Simulation summary

Calculations on a neutral Zr vacancy (V_Zr) (17-fold site) in trigonal Zr5Sb3S (P-31m) (relative to the pure elements, supercell of 54 atoms) with r²SCAN yield a formation energy of 1.36 eV.